| Formula | Case | Method | Remark | 0 K thermochemical threshold energy [eV] |
|---|---|---|---|---|
| gas-phase dissociative electron attachment e⁻ + AlH2(NMe2) → AlH2⁻ + NMe2 | - | B2GP-PLYP-D3(BJ)//ωB97X-D3(BJ) | not checked against measurements | 3.15 |
| the gas-phase ion-pair formation e⁻ + BBr3(py) → BBr2(py)⁺ + Br⁻ + e⁻ | py: pyridine | B2GP-PLYP-D3(BJ)//ωB97X-D3(BJ) | not checked against measurements | 5.75 |
| dissociative electron attachment to gas-phase PFBr yielding F⁻ and PBr | - | ωB97M-V//ωB97X-D3(BJ) | not checked against measurements | 1.53 |
| the gas-phase dissociative electron attachment e⁻ + In(EtCp)Me2 → In(EtCp)Me + CH3⁻ | - | r²SCAN-D4//ωB97X-D3(BJ) | not checked against measurements | 2.37 |
| the gas-phase dissociative electron attachment e⁻ + Sn(O2CH) → Sn + O2CH⁻ | - | r²SCAN-D4//ωB97X-D3(BJ) | not checked against measurements; an atom's spin-orbit lowering may be too small | 0.74 |
| SiFBr2⁻ formation by electron attachment to gas-phase SiFBr2I with loss of a neutral iodine atom | - | r²SCAN-D4//ωB97X-D3(BJ) | not checked against measurements | 0.23 |
| the gas-phase ion-pair formation e⁻ + LaCl2(OMe) → LaCl2⁺ + OCH3⁻ + e⁻ | - | CCSD(T)//ωB97X-D3(BJ) | not checked against measurements | 9.47 |
| gas-phase dissociative ionization e⁻ + BH3(NMe3) → BH2(NMe3) + H⁺ + 2 e⁻ | - | r²SCAN-D4//ωB97X-D3(BJ) | not checked against measurements | 17.72 |
| gas-phase ion-pair formation e⁻ + Al(OEt)3 → Al(OEt)2⁻ + OEt⁺ (rearranged) + e⁻ | - | r²SCAN-D4//ωB97X-D3(BJ) | not checked against measurements | 9.65 |
| gas-phase dissociative electron attachment e⁻ + Rh(acac)(chd) → Rh(chd)⁻ + acac | acac: acetylacetonato, chd: 1,3-cyclohexadiene | r²SCAN-D4//ωB97X-D3(BJ) | not checked against measurements | 4.08 |
| gas-phase dissociative ionization e⁻ + Ru(CO)4(CNMe) → Ru(CO)4⁺ + CNMe + 2 e⁻ | CNMe: methyl isocyanide | PBE0-D3(BJ)//ωB97X-D3(BJ) | not checked against measurements | 9.19 |
| the gas-phase dissociative ionization e⁻ + CoMe(CO)2 → CoMe(CO) + CO⁺ + 2 e⁻ | - | B2GP-PLYP-D3(BJ)//ωB97X-D3(BJ) | not checked against measurements | 14.77 |
| gas-phase dissociative ionization e⁻ + AlMe(NMe2)2 → AlMe(NMe2)⁺ + NMe2 + 2 e⁻ | - | PBE0-D3(BJ)//ωB97X-D3(BJ) | not checked against measurements | 10.01 |
| gas-phase ion-pair formation e⁻ + GaMe(SH) → GaMe⁺ + SH⁻ + e⁻ | - | B2GP-PLYP-D3(BJ)//ωB97X-D3(BJ) | not checked against measurements | 7.63 |
| gas-phase dissociative ionization e⁻ + AlCpCl2 → AlCl2 + Cp⁺ + 2 e⁻ | - | B2GP-PLYP-D3(BJ)//ωB97X-D3(BJ) | not checked against measurements | 11.59 |
| gas-phase ion-pair formation e⁻ + 1,2,4,5-C6H2F4 → C6HF4⁺ (SMILES Fc1[c]c(F)c(F)cc1F) + H⁻ + e⁻ | parent molecule: 1,2,4,5-tetrafluorobenzene | PBE0-D3(BJ)//ωB97X-D3(BJ) | not checked against measurements; a ground state's spin is unsure | 13.57 |